Computed values

Q: What does r²SCAN+U give for CuVO3 (C2/c)?
A: The E_f is -1.77 eV atom⁻¹.

Q: What does r2SCAN give for ErMn2B6 (Immm)?
A: The E_f is -0.58 eV atom⁻¹.